formula, symmetry, functional, theoretical Eg (direct) [eV]
stannite Cu₂GeHgTe₄, -, HSE03, 0.223
tetragonal CuNa₂PS₄, "I-42m, #121", GW (G₀W₀@HSE06), 3.394